Simulation summary

r²SCAN on HSE06 geometries run on α-quartz silicon dioxide, Fᵢ, charge 0, spin 1/2, about C1 symmetry, nucleus: O with 2 Si at 1.68 to 2.04 Å, with the most spin (remark: in a test radical the isotropic part was over 25% off the all-electron value) finished: isotropic part of the ¹⁷O hyperfine tensor = -97.1 MHz, ¹⁷O anisotropic hfi parameter (A∥ − a)/2 = -119 MHz